| Formula | Space group | Functional | Long-wavelength limit of the optical refractive index n_∞ | ε_∞ | Index of refraction at 589 nm | Δn (long-wavelength limit) | Birefringence at a wavelength of 589 nm | Constringence | experimental value |
|---|---|---|---|---|---|---|---|---|---|
| KNa₂Cl₃ | P3̄m1 | r2SCAN shifted to the HSE06 gap | 1.57 | 2.46 | 1.59 | 0.003 | 0.003 | 49 | KNa2Cl3 (phase not stated): refractive index 1.523 (at 589 nm) |